DFT results

With rev-vdW-DF2, we obtain for S on Te's site in free-standing monolayer 2H-WTe2 (remark: not checked against measurements) an E_form (neutral) w.r.t. α-S and solid Te of -1.15 eV.
Calculations on Al_Se in free-standing monolayer InSe with rev-vdW-DF2 (remark: a lower bound, as the guest's own compounds aren't counted; not checked against measurements) yield an E_form of the neutral defect, In-rich, Al reference: fcc bulk of 2.04 eV and an E_form of the neutral defect, Se-rich, Al reference: fcc bulk of 2.93 eV.